r2SCAN gives Si (Fd-3m) with V on 3.12% of the Si sites (1.5×10²¹ cm⁻³) (periodic array of neutral dopants, at the undoped r2SCAN lattice) a mean linear lattice strain if the cell were freed of 0.344 % and a linear lattice strain per dopant density of 2.22 Å³.

r2SCAN gives AlSb (space group F-43m) doped with Se to 1.1×10²¹ cm⁻³ (6.25% substitution of Sb) (periodic doping with neutral atoms, cell held at the pristine r2SCAN+rVV10 size and shape) (remark: not checked against measurements; rough, as the carriers share unlike valleys) a mean linear lattice strain if the cell were freed of -0.350 %, a linear lattice strain per dopant density of -3.27 Å³ and a calculated change in the band gap from the dopants' lattice strain alone of -0.014 eV.

r2SCAN+rVV10 predicts that 2H-MoSe2 (P63/mmc) with O on 6.25% of the Se sites (2.0×10²¹ cm⁻³) (bulk layered crystal, periodic array of neutral dopants, at the undoped r2SCAN+rVV10 lattice) (remark: not checked against measurements) has a mean linear lattice strain if the cell were freed of -0.663 %, a lattice strain along c if the cell were freed of 0.282 %, a lattice strain perpendicular to c if the cell were freed of -1.135 %, a linear lattice strain per dopant density of -3.28 Å³ and a calculated change in the band gap from the dopants' lattice strain alone of 0.033 eV.

r2SCAN predicts that β-Ga2O3 (C2/m) with Se on 1.11% of the O sites (6.3×10²⁰ cm⁻³) (periodic array of neutral dopants, site beside 3 Ga (1 of them tetrahedral), at the undoped r2SCAN lattice) (remark: not checked against measurements) has a mean linear lattice strain if the cell were freed of 0.326 %, a lattice strain along a if the cell were freed of 0.147 %, a lattice strain along b if the cell were freed of 0.306 %, a lattice strain normal to a and b if the cell were freed of 0.526 %, a linear lattice strain per dopant density of 5.14 Å³ and a calculated change in the band gap from the dopants' lattice strain alone of -0.079 eV.